Computed values

PBEsol+DMFT predicts that the (010) facet of Al5Co6Ge (Cmmm) (6.0 Å thick) has a highest long-lived on-site d-electron moment in the paramagnetic (PM) phase of 0.222 μB, a largest equal-time local magnetic moment of any d shell of 1.373 μB and a quasiparticle mass renormalisation of 1.484.
PBEsol+DMFT predicts that a (110) surface slab of Ir4Cr (slab thickness ca. 8 Å, Miller indices {210} in the underlying cubic lattice, Ni substitution at the outermost Ir positions) has a highest long-lived on-site d-electron moment in the paramagnetic (PM) phase of 1.287 μB, a largest equal-time local magnetic moment of any d shell of 2.439 μB and a quasiparticle mass renormalisation of 1.743.
PBEsol+DMFT predicts that Ni replacing Zr in ZrS3 (P21/m) (site fraction 1/8) has a highest long-lived on-site d-electron moment in the paramagnetic (PM) phase of 0.062 μB and a largest equal-time local magnetic moment of any d shell of 0.989 μB.
PBEsol+DMFT gives the (010) facet of W3NbTa2 (Cmmm) (6.8 Å thick) a highest long-lived on-site d-electron moment in the paramagnetic (PM) phase of 0.110 μB, a largest equal-time local magnetic moment of any d shell of 1.736 μB and a quasiparticle mass renormalisation of 1.020.
PBEsol+DMFT gives a neutral Ta antisite on the Nb site (site 1 of 3) in Nb7Ta (I4/mmm) (32-atom host supercell) a highest long-lived on-site d-electron moment in the paramagnetic (PM) phase of 0.146 μB and a largest equal-time local magnetic moment of any d shell of 1.744 μB.
PBEsol+DMFT gives LaIrNi2 (R3m) a highest long-lived on-site d-electron moment in the paramagnetic (PM) phase of 0.099 μB, a largest equal-time local magnetic moment of any d shell of 1.047 μB and a quasiparticle mass renormalisation of 1.295.
PBEsol+DMFT gives Pd3Co (P4/mmm) a highest long-lived on-site d-electron moment in the paramagnetic (PM) phase of 1.900 μB and a largest equal-time local magnetic moment of any d shell of 2.021 μB.
PBEsol+DMFT gives Li replacing Na (site 1 of 2) in MnNa2SiO4 (Pc) (site fraction 1/8) a highest long-lived on-site d-electron moment in the paramagnetic (PM) phase of 4.833 μB and a largest equal-time local magnetic moment of any d shell of 4.850 μB.
PBEsol+DMFT predicts that a neutral Mg interstitial in MgNi2O5 (C2221) (32-atom cell) has a highest long-lived on-site d-electron moment in the paramagnetic (PM) phase of 1.621 μB and a largest equal-time local magnetic moment of any d shell of 1.762 μB.
PBEsol+DMFT gives ZrTi2AgN (P4/mmm) a highest long-lived on-site d-electron moment in the paramagnetic (PM) phase of 0.281 μB and a largest equal-time local magnetic moment of any d shell of 1.612 μB.
PBEsol+DMFT predicts that Rh has a highest long-lived on-site d-electron moment in the paramagnetic (PM) phase of 0.143 μB and a largest equal-time local magnetic moment of any d shell of 1.325 μB.
PBEsol+DMFT gives Fe4ZrP2 (P42/mnm) a highest long-lived on-site d-electron moment in the paramagnetic (PM) phase of 0.444 μB and a largest equal-time local magnetic moment of any d shell of 1.782 μB.
PBEsol+DMFT gives W3TaTi2N6 (Pmm2) a highest long-lived on-site d-electron moment in the paramagnetic (PM) phase of 0.057 μB and a largest equal-time local magnetic moment of any d shell of 1.432 μB.
PBEsol+DMFT gives K replacing Rb in NiRb2Cl5 (I4mm) (site fraction 1/8) a highest long-lived on-site d-electron moment in the paramagnetic (PM) phase of 1.031 μB and a largest equal-time local magnetic moment of any d shell of 1.389 μB.
PBEsol+DMFT gives NbBaP2O8 (P-3m1) a highest long-lived on-site d-electron moment in the paramagnetic (PM) phase of 0.883 μB and a largest equal-time local magnetic moment of any d shell of 1.485 μB.
PBEsol+DMFT predicts that a (100) surface slab of FeGe2 (roughly 9 Å in thickness, outermost Ge sites occupied by Pb) has a highest long-lived on-site d-electron moment in the paramagnetic (PM) phase of 1.074 μB, a largest equal-time local magnetic moment of any d shell of 1.975 μB and a quasiparticle mass renormalisation of 2.386.
PBEsol+DMFT predicts that V2Nb2CN3 (P3m1) has a highest long-lived on-site d-electron moment in the paramagnetic (PM) phase of 0.144 μB, a largest equal-time local magnetic moment of any d shell of 1.733 μB and a quasiparticle mass renormalisation of 1.192.
PBEsol+DMFT gives a sheet of PbMn2Br6 (C2/m) (1 layer) a highest long-lived on-site d-electron moment in the paramagnetic (PM) phase of 4.876 μB and a largest equal-time local magnetic moment of any d shell of 4.888 μB.
PBEsol+DMFT predicts that a neutral Mo vacancy in V2MoCo (Fm-3m) (32-atom cell) has a highest long-lived on-site d-electron moment in the paramagnetic (PM) phase of 0.539 μB and a largest equal-time local magnetic moment of any d shell of 1.929 μB.
PBEsol+DMFT predicts that a neutral Mn-site vacancy in CoMnB2 (Pmc21) (32-atom host supercell) has a highest long-lived on-site d-electron moment in the paramagnetic (PM) phase of 1.147 μB and a largest equal-time local magnetic moment of any d shell of 2.207 μB.
PBEsol+DMFT predicts that Zn replacing Al (site 1 of 4) in Al2Cu3Ni (P3m1) (8.33% Zn doping) has a highest long-lived on-site d-electron moment in the paramagnetic (PM) phase of 0.249 μB and a largest equal-time local magnetic moment of any d shell of 0.997 μB.
PBEsol+DMFT gives B2 NiMn (Pm-3m) a highest long-lived on-site d-electron moment in the paramagnetic (PM) phase of 3.640 μB and a largest equal-time local magnetic moment of any d shell of 3.771 μB.
PBEsol+DMFT gives BiNiF6 (R-3) a highest long-lived on-site d-electron moment in the paramagnetic (PM) phase of 1.608 μB and a largest equal-time local magnetic moment of any d shell of 1.787 μB.
PBEsol+DMFT gives Ni2CoSb (P4/mmm) a highest long-lived on-site d-electron moment in the paramagnetic (PM) phase of 0.321 μB and a largest equal-time local magnetic moment of any d shell of 1.433 μB.